First-principles data

Within ωB97M-V//r2SCAN+rVV10, the reaction O-SiH3* + O3 → O-SiH2(OOOH)* (oxidant's insertion; following O-H* + SiH3(NiPr2) → O-SiH3* + HNiPr2; the grafted Si is bonded to one O of the surface) on α-cristobalite SiO2(101) with 4.9 single silanols per nm² (1.63 nm² cell) (remark: not checked against measurements; one determinant describes ozone poorly) is found to have a surface reaction barrier from the adsorbed reactant, E_act of 0.62 eV, a transition-state energy relative to the separated reactants of 0.37 eV, a reverse barrier of 4.58 eV and an overall energy barrier (largest rise from any state to a later one) of 0.62 eV.

The etch step (*Si)2Si(OH)2 + H2O(g) + H2O(g) → (*Si)Si(OH)3 + *SiH + H2O(g) (H2O breaking the Si-Si back bond, with a second H2O as the proton's relay; once the site has reacted with 1 H2O) on Si(111) with one H on each top Si atom (periodic surface cell, 1.15 nm² in area) was studied in HSE06-D3(BJ)//r2SCAN+rVV10 with a CCSD(T) cluster correction (remark: r2SCAN+rVV10 missed its lab check on barriers; a higher saddle may lie on the way; other bonds change too), where its forward barrier measured from an intermediate equals 1.95 eV, its transition-state energy relative to the separated reactants equals 0.72 eV and its Ea,rev (from an intermediate) equals 1.77 eV.

The reaction SiHCl3(g) → SiHCl2* + Cl* (dissociative adsorption; SiHCl2 goes to the Ge atom and Cl to the Si atom) at the two atoms of one dimer (bare Ge and bare Si) on H-terminated Ge(001)-(2×1) except at the reaction site (slab model with a 2.56 nm² lateral cell) was studied in r2SCAN+rVV10 (remark: this method missed its lab check on barriers), where its surface reaction barrier from the adsorbed reactant, E_act equals 0.28 eV, its transition-state energy relative to the separated reactants equals -0.14 eV, its reverse barrier equals 1.98 eV and its overall energy barrier (largest rise from any state to a later one) equals 0.28 eV.

The reaction N-H* + hexyne → N-(hexyne·H)* (hexyne = 3-hexyne) on beta-Si₃N₄ (0001) with 6.0 OH and 6.0 NH groups per nm² (1.50 nm² of surface per supercell) was studied in r2SCAN+rVV10 (remark: this method missed its lab check on barriers; a higher saddle may lie on the way; an unconfirmed saddle; the slab has a lower form), where its ETS − EIS, with the adsorbed state as initial state (IS) equals 3.85 eV and its transition-state energy relative to the separated reactants equals 3.20 eV.